| formula | symmetry | system | theory | remark | result |
|---|---|---|---|---|---|
| Ru | P63/mmc | cleavage fracture on a (0001) plane decorated with In_Ru substitutional defects, 3.95 In atoms/nm² (1 per 4 primitive surface cells), charge-neutral supercell, cleaved between atomic layers 2.13 Å apart | PBEsol on rescaled r2SCAN geometries | not checked against measurements; may be of another magnetic state | ideal work of separation to form two relaxed surfaces 4.58 J m-2 |
| CdTe | F-43m | cleavage on the (100) plane, cut between atomic planes 1.64 Å apart, with Te outermost on one side and Cd on the other | r²SCAN | not checked against measurements; the clean faces are a reconstruction, which may need heat to form; may depend on the slab's thickness | work of cleavage into two relaxed (1×1) surfaces 2.07 J m-2 |
| PtCoO2 (platinum cobalt oxide) | R-3m | cleavage fracture on (0001) planes, delafossite-type, d = 2.00 Å between the separated layers, one surface O-terminated and the other Pt-terminated | r2SCAN+rVV10 on r2SCAN geometries | not checked against measurements; r2SCAN probably overstates the clean faces' magnetism | work of cleavage into two relaxed (1×1) surfaces 5.12 J m-2; rigid decohesion energy (sum over both surfaces, no relaxation) 5.46 J m-2; σ_max of the rigid traction–separation curve (estimated at the r²SCAN peak position) 48.0 GPa |
| V | Im-3m | cleavage on the (110) plane, cut between atomic planes 2.11 Å apart | PBEsol on rescaled r2SCAN geometries | not checked against measurements; may be of another magnetic state | work of cleavage into two relaxed (1×1) surfaces 5.36 J m-2; rigid decohesion energy (sum over both surfaces, no relaxation) 5.50 J m-2; σ_max of the rigid traction–separation curve (estimated at the r²SCAN peak position) 31.6 GPa |